Simulation summary

According to r2SCAN meta-GGA, Ca3AsP2 (space group P-62m, no. 189) has an electron-phonon coupling λ with 0.1 holes per atom in r2SCAN of 0.25, a logarithmic mean energy of the phonons that couple with 0.1 holes per atom in r2SCAN of 18.2 meV, a superconducting temperature by anisotropic theory with 0.1 holes per atom in r2SCAN of 0.0 K and a superconducting temperature with 0.1 holes per atom in r2SCAN of 0.0 K.
At the HSE06 hybrid DFT level, potassium gallium sulfide (K3GaS3) (space group P21/c, no. 14) shows a calculated band gap of 3.91 eV.
According to r2SCAN meta-GGA, C15 ZrZn2(331) has a surface energy of 1.82 J/m2.
At the r2SCAN meta-GGA level, the (211) surface of Co2B (space group I4/mcm) shows a surface energy of 2.61 J/m2.
According to r2SCANh, copper scandium sulfide (CuScS2) (space group P3m1, no. 156) has an electronic permittivity of 8.13, a lowest optical vibration at Γ of 98 cm⁻¹ and a highest vibration at Γ, with the longitudinal shift of 403 cm⁻¹.
At the r2SCAN meta-GGA level, the (20-21) surface of delta-AuSn (space group P63/mmc) shows a surface energy of 0.66 J/m2.
According to r2SCAN, from the Fermi surface, Ta4Ru (space group I4/m) has a mean plasma frequency of 5.13 eV.
At the r2SCAN meta-GGA level, the (201) face of Ti-W compound TiW4 (space group C2/m, no. 12) shows a surface energy of 3.48 J/m2.